When the (11$\bar{2}$0) face of rhombohedral Ga$_{2}$NAs (R3m) (d$_{slab}$ = 7.2 Å) is calculated with PBE (remark: doubtful: the cell isn't fully relaxed), the ionization potential is 4.42 eV. When the (001) face of FeSi-type RuSi (d$_{slab}$ = 4.7 Å) is calculated with PBE, the E$_{surf}$ is 2.13 J/m².